Computed values

crystal, space group, case, functional, ΔH_f [eV/atom]
ScSeS, P1̄, -, DFT-PBEsol, -1.6
TaPtSe₄, P3̄m1, P-3m1 order with 50% unlike pairs, rev-vdW-DF2, -0.5
KAlHfTiO6, F-43m, -, DFT (LDA), -2.6
CaAuAs, P4/nmm, -, RPA@r²SCAN, -0.7
FeAu5Ag2, I4/mmm, -, r²SCAN+rVV10, 0.0
C₁₈H₁₄O₂Te₂, P1̄, -, rVV10, 0.0
Y₄SnWS₂, P2/m, -, PET-OMAD-S (machine-learned potential), -0.9
Zr₂Ti₄FeAs₂, Amm2, -, SevenNet-0 (machine-learned potential), -0.6